Simulation summary

Formula & Space group & Functional & Result \\
\hline
Hf2ZrN4 & Cmcm & HSE06 & computed least direct gap 0.97 eV \\
LiAlS$_2$ (lithium aluminum disulfide) & I-42d, No. 122 & DD-r2SCANH & computed band gap 5.53 eV \\
N1 O2 Y1 Zr1 & C2/c, No. 15 & r2SCAN & formation energy -3.10 eV per atom \\
Mo2 O4 Sr1 & P2$_1$/m, No. 11 & r2SCAN+U & formation energy -2.31 eV per atom \\